DFT results

When Co5Pt3Ni2 (P2/m) is calculated with MACE-MPA-0 (machine-learned potential), the mean atomic volume is 12.6 Å³ per atom.
We ran r2SCAN meta-GGA on TaVSi4 (P2) (+2% biaxial strain parallel to (001)) and found that its DOS near EF (about ±0.4 eV) is 0.376 states/eV per atom.